Computed values

We ran RPBE on the point defect Pt(Mn) in VMnO₄ (Cmmm) (substituted fraction x = 1/4) (remark: doubtful) and found that its total spin magnetic moment of the cell is 11.39 Bohr magnetons.

When the GaLaSrO₄(100) surface (I4mm) (3.8 Å thick film) is calculated with MACE-MPA-0 (machine-learned potential), the surface energy γ is 0.86 J m⁻².

When the MgO(110) surface (22.3 Å thick film) is calculated with DFT-PBEsol, the surface energy γ is 2.33 J m⁻². Experimentally, MgO (Fm-3m) has a mean surface energy of 1.2 J/m² (approximate).

We ran DFT-PBE on the InScCs₂F₆(110) surface (Fm3̄m) (6.7 Å thick film) and found that its valence band maximum below the vacuum level is 5.75 eV.

We ran DFT-PBEsol on the ScLa₃(100) surface (Imm2) (9.0 Å thick film) and found that its surface energy γ is 0.94 J m⁻².

We ran DFT (r2SCAN) on a slab cut parallel to the (001) plane of MnB (≈8 Å thick, Mn → Cr substitution at the outermost Mn sites) (remark: doubtful) and found that its electron work function is 4.74 eV.

When the AlInAsSb(112̄0) surface (R3m) (8.6 Å thick film) is calculated with DFT-PBE, the electron affinity (EA) is 4.00 eV.

We ran DFT-PBEsol on the V₂CaO₆(110) surface (C2/m) (6.8 Å thick film) and found that its electron affinity (EA) is 4.67 eV.

We ran PW91 on a sheet of CrCl3 and found that its magnetic moment is 0.75 μB/atom.

We ran DFT-PBEsol on the MgNaF₃(001) surface (Pnma) (8.0 Å thick film) and found that its surface energy γ is 0.67 J m⁻².

We ran DFT (LDA) on the point defect Fe(Ga) (site 1 of 2) in AlGa₂As₃ (P3m1) (substituted fraction x = 1/8) (remark: doubtful: the moment doesn't fit the electron count, so bands are partly filled on this k-mesh) and found that its total spin magnetic moment of the cell is 3.451 Bohr magnetons and its highest spin magnetic moment among all atomic sites is 2.749 Bohr magnetons.

When the (001) surface of HfZrO4 (P-421m) (12.9 Å film) is calculated with DFT (r2SCAN), the average nearest-neighbour interatomic distance is 2.002 angstrom, the film thickness measured between the outermost atomic centers is 11.34 angstrom and the minimum atomic pair distance r_min is 1.950 angstrom.